Density: calculated and measured

### layered Li2MnO3
| source | value | notes |
|---|---|---|
| LDA | 4.154 g/cm³ | calculated |
| HSE06 | 3.96 g/cm³ | calculated |
| PBE | 3.83 g/cm³ | calculated |
| r2SCAN | 3.95 g/cm³ | calculated |
| r2SCAN+U | 3.93 g/cm³ | calculated |
| experiment | 3.868 g/cm³ | monoclinic C/2m, powder, pycnometry |
| experiment | 3.9 g/cm³ | monoclinic |

### H3PO4 (P21/c)
| source | value | notes |
|---|---|---|
| r2SCAN+rVV10 | 2.15 g/cm³ | calculated |
| experiment | 2 g/cm³ | monoclinic, single crystal, 298 K, X-ray lattice constants |
| experiment | 1.99 g/cm³ | monoclinic, single crystal, 298 K, X-ray lattice constants |

### ThTi2O6 (C2/m)
| source | value | notes |
|---|---|---|
| HSE06 | 6.11 g/cm³ | calculated |
| PBEsol | 6.16 g/cm³ | calculated |
| PBE | 5.96 g/cm³ | calculated |
| r2SCAN | 6.066 g/cm³ | calculated |
| r2SCAN+U | 6.04 g/cm³ | calculated |
| experiment | 6 g/cm³ | β, brannerite, single crystal, directly measured |
| experiment | 6.08 g/cm³ | synthetic, solid-state reaction at 1610 C, X-ray diffraction |
| experiment | 6.13 g/cm³ | synthetic, calcined hydroxides, X-ray diffraction |

### SrCd2Ge2 (I4/mmm)
| source | value | notes |
|---|---|---|
| r2SCAN+rVV10 | 6.46 g/cm³ | calculated |
| r2SCAN | 6.35 g/cm³ | calculated |
| PBE | 6.15 g/cm³ | calculated |
| PBEsol | 6.52 g/cm³ | calculated |
| experiment | 6.28 g/cm³ | ThCr2Si2 type, X-ray density, X-ray diffraction |